Task: estimate the PBEsol at r2SCAN's lattice result for a nearest-neighbor V_Mg–N_O pair in rocksalt magnesium oxide (charge +1, Cs symmetry).
Answer: N-O bond distance at the defect site 1.318 angstrom

Q: What does r²SCAN give for a nearest-neighbor N_O–Ga_Zr pair in baddeleyite (zirconia) (charge +3, at a 3-fold site of O, C1 symmetry)?
A: The shortest N–O bond length at the defect is 1.299 angstrom and the net integrated spin magnetization is 1 μB.

Q: What does PBEsol at r2SCAN's lattice give for a nearest-neighbor Sr_Hf–N_O pair in ordered Hf0.5Zr0.5O2 (Pc, No. 7) (polar orthorhombic phase, Hf and Zr in alternate (001) planes, charge -1, at a 4-fold site of O, C1 symmetry)?
A: The N-O bond distance at the defect site is 1.508 angstrom.

Task: estimate the RPBE at r2SCAN's lattice result for a nearest-neighbor N_O–Mg_Al pair in theta-alumina (C2/m, No. 12) (charge +1, at a 3-fold site of O, C1 symmetry).
Answer: N-O bond distance at the defect site 1.407 angstrom

Q: What does PBEsol at r2SCAN's lattice give for Al on Ti's site next to N on O's site in anatase TiO2 (I41/amd) (charge +1, C1 but nearly Cs symmetry)?
A: The N-O bond distance at the defect site is 1.327 angstrom and the ⟨d(Al–O)⟩ over 2 O neighbors of the defect Al is 1.788 angstrom.

Task: estimate the HSE06 at r2SCAN's lattice result for a nearest-neighbor Sc_Hf–N_O pair in hafnium oxide (Pca21, No. 29) (charge 0, at a 3-fold site of O, C1 symmetry).
Answer: N-O bond distance at the defect site 1.493 angstrom